Simulation summary

When the initial uptake of WCl5 after the inhibitor (dimethylamino)trimethylsilane (100 Pa; a layer with a one-molecule gap in each cell wherever it stays) on bare tungsten(110) versus amorphous SiO2, OH coverage 4.1 nm⁻² (precursor partial pressure 10 Pa) is calculated with transition-state theory on optB88-vdW//r2SCAN+rVV10 (no better than guessing on published processes) (remark: r2SCAN+rVV10 missed its lab check on sticking probabilities; first steps on ideal surfaces, not a film's selectivity; one patch of a glass that a learned potential made; the slab has a lower form; this approach missed its lab check on selectivity; uptake on W(110) may be too high), the base-10 logarithm of the uptake rate on W(110) relative to SiO2 at 250 °C is 3.0.